Simulation summary

| Crystal | Symmetry | Functional | Shear modulus G [GPa] | E [GPa] |
|---|---|---|---|---|
| Pd₉Hf₃K₂As₃P₄ | P2₁/m, no. 11 | r²SCAN+rVV10 | 50 | 132 |